PBE predicts that a (101)-oriented surface of Th2Pd (I4/mcm, tetragonal) has a surface energy per unit area of 1.24 J/m^2.
r2SCAN predicts that Mn2RhGe2 (P-6m2) has a mean atomic volume of 16.3 Å^3/atom.
VASP (PBE) predicts that CoSi2 on Si, type A, 1/3 P in plane 1, doped to 2.5 × 10²⁰ cm⁻³ has a ΦBn of 0.0990 eV, a depth of EF in the slab's own bands of 0.00 eV and a log10 of the p-type specific contact resistivity of -8.43 Ω cm².
HSE06 gives HgCr2O7 (C2, monoclinic) a calculated min. direct gap of 3.27 eV.